Computed values

[HISS] TaNb₃AsBi₃ (space group #25), under uniaxial strain of +2.4% in the [010] direction: theoretical bandgap = 0.0 eV
[vdW-DF3-opt2] RuIr₃ (space group #139): formation enthalpy = 0.0 eV atom⁻¹
[DFT-LDA] MnCo2Ga3 (space group P4/mmm), -3.6% biaxial strain in the (110) plane, other dimensions held: theoretical bandgap = 0.0 eV
[GGA-PBEsol] CuGaSn2O6 (space group R3): density of states within about 0.2 eV of the Fermi energy = 0.730 states/eV per atom, G_H = 58.49 GPa, Hill Young's modulus E_H = 156.1 GPa, C11 = 294.5 GPa, C12 = 149.3 GPa, C13 = 92.39 GPa